First-principles data

F diffusion along the coincidence interface of Rh(111) with bcc Ta(110), matched at 6:5 surface cells, rotated by 19.5°, Ta strained by -0.4% and -2.4% by r²SCAN (remark: this method missed its lab check; an idealized interface) → energy of the substitutional F above the most stable state of F there 0.00 eV
bare Si0.5Ge0.5(100), with buckled dimers (p(2×2)), N atom (in C2H6N; bonded to 2 C, and to Si of the surface) of reacted Sn(NMe2)4 (split into C6H18N3Sn (on Ge and Si) and C2H6N (on Si)), coverage 0.82 per nm² by PBEsol ΔSCF on r2SCAN+rVV10 geometries (remark: not checked against measurements; one random arrangement of the alloy; other products may be lower) → core-level N 1s binding-energy shift (relative to N bonded to 2 C and Sn in gaseous Sn(NMe2)4) -0.26 eV
clean W(110), Cl atom (in AlCl2; bonded to Al, and to W of the surface) of the adsorbed product of the step AlCl3 → AlCl2* + Cl*, coverage 0.88 per nm² by RPBE ΔSCF on r2SCAN+rVV10 geometries (remark: not checked against measurements; the product may have lower forms) → core-level Cl 2p3/2 binding-energy shift (relative to Cl bonded to Al in gaseous AlCl3, after adding the adsorbate-free surface's work function) -3.07 eV
Si2CN4 in Aea2, vanadium (V, which isn't a vacancy) on C's site by HSE (remark: less sure for a partly filled d or f shell; a charge may not be stable; the carriers may be the host's own; the host's gap may be too narrow; this method missed its lab check) → transition level above valence band (-3/-4) 5.78 eV, transition level below conduction band (-3/-4) 0.00 eV
amorphous oxide with a metal composition of In:Ga:Zn = 1:4:1, O atom (bonded to 3 Ga and 1 Zn at 1.88 to 2.49 Å), defect-free, quenched sample 3 by HSE06 on r2SCAN geometries (remark: such values missed their lab check; a learned potential made the glass) → quadrupole coupling C_Q of ¹⁷O 5.75 MHz
cation-codoped polar orthorhombic ZrO2 containing Si (3.12% of cation sites) and Ce (3.12% of cation sites), stress-free, one quasi-random Zr30SiCeO64 cell by HSE → mean static permittivity (at fixed strain) 26.5, static permittivity along the long axis a (at fixed strain) 21.2, static permittivity along b (at fixed strain) 28.7, static permittivity along the polar axis c (at fixed strain) 29.7
the aqueous oxidation of the Si-B bond of Si(OH)3-BH3⁻ (a cluster model of boron-doped silicon) by HO2⁻, 3 further explicit waters, etchant at 1 mol/L, one-step oxidation by DLPNO-CCSD(T)/CBS//B3LYP-D4 plus ωB97M-V/SMD solvation (remark: this method missed its lab check; continuum solvation is poor at so high a charge) → Gibbs energy of the reactant complex relative to the separated reactants (25 °C) 18.5 kJ/mol, Gibbs energy of the transition state relative to the separated reactants (Si-O forms, B-O forms, Si-B breaks, O-O breaks and H transfer, 25 °C) 68.8 kJ/mol, Gibbs energy of the product complex relative to the separated reactants (25 °C) -495.4 kJ/mol
amorphous Ga-Zn oxide (Ga:Zn = 1:1), O atom (bonded to 1 Ga and 3 Zn; 3.62 Å from the defect) at an O vacancy holding one H (charge +1; as H on metal; the missing O was bonded to 2 Ga and 1 Zn; nearest metals Zn at 1.9 Å, Ga at 2.0 Å, Ga at 3.1 Å, Zn at 3.3 Å and Zn at 3.5 Å) by LAK on r2SCAN geometries (remark: such values missed their lab check; a learned potential made the glass) → quadrupole coupling C_Q of ¹⁷O 4.22 MHz
α-cristobalite SiO2(101) with 4.9 single silanols per nm², reaction O-InMe2* + glycol → O-InMe(OCH2CH2OH)* + CH4 (co-reactant's ligand exchange; following O-H* + InMe3 → O-InMe2* + CH4; the grafted In is bonded to one O and one OH of the surface), 1.63 nm² cell by HSE06-D3(BJ)//r2SCAN+rVV10 (remark: not checked against measurements; includes a rearrangement of the surface) → adsorption energy before reaction (negative if bound) -1.14 eV
CaF2 in Fm-3m, #225, V_Ca-mediated Ga_Ca diffusion, path: the lowest for long-range travel, charge -1 by HSE (remark: a rival form or path lies close; not checked against measurements) → lowest principal value of the saddle's elastic dipole less the ground state's orientation average (positive if it expands the crystal) -4.9 eV, middle principal value of the saddle's elastic dipole less the ground state's orientation average (positive if it expands the crystal) 4.7 eV, highest principal value of the saddle's elastic dipole less the ground state's orientation average (positive if it expands the crystal) 14.1 eV
Ni segregated at the Σ7 (321)[-111] symmetric tilt grain boundary in fcc Cu, most stable site, one solute atom per 0.96 nm² by r²SCAN → shortest Ni-Cu distance from the solute 2.47 Å, Bader charge of the Ni solute -0.10 e, Voronoi volume of the Ni solute 11.1 Å³
Au on Ti's site in amorphous TiN, mean over sites by PBEsol on r2SCAN geometries (remark: not checked against measurements; a learned potential made the glass; some hops differ from the host atom's; some hops don't start from their lowest state; only 2 sites gave a value; sites were chosen for an easy hop of the host's atom) → binding energy to a neighbouring Ti vacancy (positive if they attract) -0.10 eV
the Σ11 (332)[1-10] symmetric tilt grain boundary in bcc Mo, pulled along its normal at 0 K with the lateral lattice held, 38-site bicrystal 4.5 Å across at its narrowest with boundaries 13 Å apart, 450 eV cutoff, strain counted from the clean bicrystal's length by r²SCAN (remark: not fully relaxed) → radius of the largest void, to the nearest nucleus (at 15% strain) 2.7 Å, largest lateral slip between neighbouring atoms (at 15% strain) 0.1 Å
NbC in Fm-3m, #225, vacancy-mediated migration of Be, on C's site, paired with a vacancy of C by PBEsol on r2SCAN geometries (remark: not checked against measurements; the ideal crystal is unstable in this method; sensitive to the numerical settings; activation energies built on it missed their lab check) → migration barrier (in all three dimensions) 2.36 eV, top of the highest hop in which the guest moves (above the lowest guest-vacancy pair) 2.13 eV
non-crystalline HfAl2O5, reaction Hf-O + H2 → Hf-H + H-O of one molecule with one Hf-O bond, mean over 3 typical bonds by r2SCAN on r2SCAN+rVV10 geometries (remark: barely checked against measurements; a learned potential made the glass; probably about 0.2 eV too low, to judge by coupled cluster on molecules; the search is unsure in glasses with a metal; at some sites the attacked bond doesn't fully break) → transition-state energy (relative to the free gas and the empty glass) 2.50 eV
Bi_i in amorphous Ti37Al27C36, relaxed from the largest voids, mean over sites by RPBE on r2SCAN geometries (remark: the same calculation in r2SCAN missed its lab check; a learned potential made the glass; other atoms move most in some hops; single hops understate the barrier to diffusion) → barrier of the easiest single hop 1.24 eV
aqueous cleavage of the Si-Br bond of Si(SiH3)3-Br (a cluster model of silicon after a halogen's etch) by water (helped by F⁻), 3 further explicit waters, etchant at 1 mol/L, associative path by LC-ωPBE-D3(BJ)/SMD//B3LYP-D4 (remark: this method missed its lab check; rough, as its top isn't a saddle) → Gibbs energy barrier at 25 °C (largest rise from the reactants or any minimum reached first) 25.5 kJ/mol, log10 of the Eyring rate per bond in s⁻¹ (25 °C, 1 mol/L of etchant) 8.3
amorphous Ga2O3, reaction Ga-O + HF → Ga-F + H-O of one molecule with one Ga-O bond, at one 1.84 Å bond picked for a low transition state, with the attacked Ga bonded to 4 O, and the leaving O to 3 Ga at angles of 94° and 118° to the bond by PBE0-D3(BJ) on r2SCAN+rVV10 geometries (remark: a learned potential made the glass) → calculated gap of the cell at Γ (before the molecule comes) 4.58 eV, calculated gap of the cell at Γ (with the molecule beside it, before it reacts) 4.60 eV
WO3 in P21/c, #14, Ir substitutional on W (IrW) by DD-RSH-CAM → distance from the Ir atom to its nearest neighbour, O (charge -1) 1.74 Å, displacement of the Ir atom from the lattice site (charge -1) 0.20 Å, distance from the Ir atom to its nearest neighbour, O (charge -3) 1.93 Å, displacement of the Ir atom from the lattice site (charge -3) 0.20 Å
AlN(10-10) surface with each top-layer Al capped by one OH and each top-layer N by one H, band of the Al-O stretch of OH bonded to Al (mixed with the bend of OH bonded to Al; 3 modes per cell) at the reacting site before the step O-H* + Hf(NMe2)4 → O-Hf(NMe2)3* + HNMe2, 0.9 nm² cell by rev-vdW-DF2 → harmonic wavenumber (intensity-weighted mean) 757 cm-1
the reaction NiCl2* → NiCl* + Cl* on Ni-terminated δ-Ni2Si(100) (axes b < a < c) precovered with 11.5 H per nm², 1.05 nm² cell by harmonic transition-state theory on RPBE//rev-vdW-DF2 (remark: the layer rearranges into a higher form than its reference, and a lower one may exist) → log10 of the backward rate constant in s⁻¹ (300 °C, per site at unit coverages) 6.7
B4 ZnO, Cu substitutional on Zn next to a N substitutional on O (CuZn–NO), charge 0, Cs symmetry, local vibrational mode: the only one, mainly a stretch of Cu-N by r²SCAN (remark: its lab check passed, but had no case like this; may lie within the host's longitudinal optical band) → isotope shift of the harmonic wavenumber (¹⁵N in place of ¹⁴N at the defect's N) -16.6 cm-1
GaSb in F-43m, #216, antimony recoil atom, bonded to 4 Ga, 144-atom cell at 0 K, kicked about 3° off [111], 68° from pointing at a bonded neighbour, on a line that passes 2.3 Å from the Ga atom 4.5 Å ahead, one trajectory after a recoil of 11.9 eV by RPBE on r2SCAN geometries (remark: not checked against measurements) → potential energy over the perfect crystal's (at the trajectory's highest frame) 8.58 eV
gallium zinc oxide (amorphous, 2 Ga per 1 Zn), O atom (bonded to 2 Ga and 1 Zn; 3.89 Å from the defect) at an O vacancy with one H 3.6 Å away (charge -1; as H on metal; the missing O was bonded to 2 Ga and 1 Zn; the metals nearest to the vacant site are Ga at 1.5 Å, Ga at 1.6 Å, Zn at 2.1 Å, Ga at 3.2 Å and Ga at 3.2 Å) by HSE06 on r2SCAN geometries (remark: such values missed their lab check; a learned potential made the glass; metals trap two of the electrons; includes a lasting rearrangement of the glass) → quadrupole coupling C_Q of ¹⁷O 6.29 MHz